First-principles data

compound & space group & system & functional & remark & result \\
\hline
Fe2PtNi & Pmmm & (110) surface, 8.6 Å film & DFT (PBE) & - & mean distance to the nearest neighbour 2.514 Å; distance between the film's outermost nuclei 6.477 Å; shortest distance between two atoms 2.469 Å \\
CaNi2As2 & I4/mmm, #139 & (100)-oriented surface, d_slab = 4.1 Å & DFT (PBE) & - & mean distance to the nearest neighbour 2.398 Å; distance between the film's outermost nuclei 3.125 Å; shortest distance between two atoms 2.295 Å \\
CdCl2-type CoCl2 & - & two-dimensional crystal, 1L & rVV10 & - & mean distance to the nearest neighbour 2.456 Å; height between the outermost atoms 2.690 Å; lattice constant a 3.560 Å \\
ZnS & P42/mnm, #136 & (001)-oriented surface, d_slab = 7.6 Å & DFT (r2SCAN) & - & mean distance to the nearest neighbour 2.250 Å; distance between the film's outermost nuclei 6.033 Å; shortest distance between two atoms 2.231 Å \\
L12 Ni3Fe & Pm-3m, #221 & (111)-oriented surface, d_slab = 6.1 Å & DFT (PBE) & - & mean distance to the nearest neighbour 2.472 Å; distance between the film's outermost nuclei 4.038 Å; shortest distance between two atoms 2.466 Å \\
ε-FeSi & - & (001)-oriented surface, d_slab = 15.6 Å & DFT (r2SCAN) & doubtful & mean distance to the nearest neighbour 2.265 Å; distance between the film's outermost nuclei 13.99 Å; shortest distance between two atoms 2.251 Å \\
CsCl-type RuSi & Pm-3m, #221 & (110)-oriented surface, d_slab = 10.2 Å & DFT (LDA) & - & mean distance to the nearest neighbour 2.456 Å; distance between the film's outermost nuclei 8.259 Å; shortest distance between two atoms 2.407 Å \\
WC-type VN & P-6m2, #187 & (11-20)-oriented surface, d_slab = 5.5 Å & DFT (PBE) & - & mean distance to the nearest neighbour 1.966 Å; distance between the film's outermost nuclei 3.917 Å; shortest distance between two atoms 1.908 Å \\
geikielite (MgTiO3) & - & (0001)-oriented surface, d_slab = 4.6 Å & DFT (r2SCAN) & - & mean distance to the nearest neighbour 1.896 Å; distance between the film's outermost nuclei 3.119 Å; shortest distance between two atoms 1.893 Å \\
ferroelectric NaNO2 & - & (010)-oriented surface, d_slab = 11.0 Å & DFT (PBE) & - & mean distance to the nearest neighbour 1.556 Å; distance between the film's outermost nuclei 10.30 Å; shortest distance between two atoms 1.249 Å \\
B27 TiSi & - & (010)-oriented surface, d_slab = 7.2 Å & DFT (PBEsol) & - & mean distance to the nearest neighbour 2.435 Å; distance between the film's outermost nuclei 5.629 Å; shortest distance between two atoms 2.349 Å \\
4Hc-TaSe2 & P63mc & sheet, 2 layers & PBE+D3(BJ) & - & mean distance to the nearest neighbour 2.597 Å; height between the outermost atoms 9.575 Å; mean spacing of the layers 6.202 Å \\
ScTaGe4 & F222, #22 & (110)-oriented surface, d_slab = 6.6 Å & DFT (PBEsol) & - & mean distance to the nearest neighbour 2.556 Å; distance between the film's outermost nuclei 6.172 Å; shortest distance between two atoms 2.502 Å \\
GaSb & - & (110) film, about 11 Å thick, with P for the outermost Sb & DFT (PBE) & - & mean distance to the nearest neighbour 2.533 Å; height between the outermost atoms 8.523 Å; distance from a replaced site to the nearest atom of the rest of the film 2.384 Å \\
LiGeSi & R3m & (11-20) surface, 7.7 Å film & DFT (PBE) & - & mean distance to the nearest neighbour 2.469 Å; distance between the film's outermost nuclei 6.513 Å; shortest distance between two atoms 2.381 Å \\
Pb2CGe & R3m, #160 & (11-20)-oriented surface, d_slab = 4.1 Å & DFT (PBE) & - & mean distance to the nearest neighbour 2.365 Å; distance between the film's outermost nuclei 3.325 Å; shortest distance between two atoms 2.220 Å \\
AuAsP2Se7 & C2 & sheet, 2 layers & PBE+D3(BJ) & - & mean distance to the nearest neighbour 2.251 Å; height between the outermost atoms 9.565 Å; mean spacing of the layers 5.862 Å \\
Zn5SSe2Te2 & R3m & (11-20) surface, 4.1 Å film & DFT (PBE) & - & mean distance to the nearest neighbour 2.411 Å; distance between the film's outermost nuclei 2.878 Å; shortest distance between two atoms 2.274 Å \\
PbSiGe2 & Cm, #8 & (010)-oriented surface, d_slab = 10.5 Å & DFT (PBE) & - & mean distance to the nearest neighbour 2.520 Å; distance between the film's outermost nuclei 9.426 Å; shortest distance between two atoms 2.398 Å \\
gamma-P3N5 & Imm2, #44 & (100)-oriented surface, d_slab = 3.9 Å & DFT (r2SCAN) & - & mean distance to the nearest neighbour 1.556 Å; distance between the film's outermost nuclei 2.849 Å; shortest distance between two atoms 1.135 Å \\
chalcopyrite CuInSe2 & I-42d & (110) surface, 4.1 Å film & DFT (PBEsol) & - & mean distance to the nearest neighbour 2.420 Å; distance between the film's outermost nuclei 2.692 Å; shortest distance between two atoms 2.318 Å \\
AlPO4 & I-4, #82 & (100)-oriented surface, d_slab = 7.6 Å & DFT (PBEsol) & - & mean distance to the nearest neighbour 1.582 Å; distance between the film's outermost nuclei 6.770 Å; shortest distance between two atoms 1.460 Å \\
Ta2O5 & Cmmm, #65 & (110)-oriented surface, d_slab = 11.1 Å & DFT (PBEsol) & - & mean distance to the nearest neighbour 1.905 Å; distance between the film's outermost nuclei 9.566 Å; shortest distance between two atoms 1.837 Å \\
CoNiAl2 & P4/mmm, #123 & (110)-oriented surface, d_slab = 8.0 Å & DFT (PBEsol) & - & mean distance to the nearest neighbour 2.417 Å; distance between the film's outermost nuclei 6.204 Å; shortest distance between two atoms 2.373 Å \\
Al2SiO5 & Cmcm, #63 & (001)-oriented surface, d_slab = 13.6 Å & DFT (PBEsol) & - & mean distance to the nearest neighbour 1.770 Å; distance between the film's outermost nuclei 12.03 Å; shortest distance between two atoms 1.628 Å \\
TiMoC & P3m1, #156 & (11-20)-oriented surface, d_slab = 6.0 Å & DFT (PBE) & - & mean distance to the nearest neighbour 2.050 Å; distance between the film's outermost nuclei 4.532 Å; shortest distance between two atoms 1.977 Å \\
ThCo2As2 & P4/nmm, #129 & (100)-oriented surface, d_slab = 6.2 Å & DFT (PBEsol) & - & mean distance to the nearest neighbour 2.421 Å; distance between the film's outermost nuclei 4.640 Å; shortest distance between two atoms 2.242 Å \\
V2Al5 & P4/mbm, #127 & (100)-oriented surface, d_slab = 9.0 Å & DFT (PBEsol) & - & mean distance to the nearest neighbour 2.622 Å; distance between the film's outermost nuclei 8.229 Å; shortest distance between two atoms 2.584 Å \\
ordered Ge0.5Si0.5O2 & P21/c, #14 & (010)-oriented surface, d_slab = 4.3 Å & DFT (PBEsol) & - & mean distance to the nearest neighbour 1.743 Å; distance between the film's outermost nuclei 4.017 Å; shortest distance between two atoms 1.705 Å \\
TiNbO4 & Cmmm, #65 & (100)-oriented surface, d_slab = 9.9 Å & DFT (LDA) & - & mean distance to the nearest neighbour 1.896 Å; distance between the film's outermost nuclei 9.025 Å; shortest distance between two atoms 1.805 Å \\
MoReS2Se2 & Cm, #8 & two-dimensional crystal, 1L & PBE+D3(BJ) & - & mean distance to the nearest neighbour 2.431 Å; height between the outermost atoms 3.453 Å; lattice constant a 3.151 Å; lattice constant b 5.588 Å \\
ordered Sc0.5In0.5N & P4/mmm, #123 & (110)-oriented surface, d_slab = 6.8 Å & DFT (PBEsol) & - & mean distance to the nearest neighbour 2.225 Å; distance between the film's outermost nuclei 4.620 Å; shortest distance between two atoms 2.169 Å \\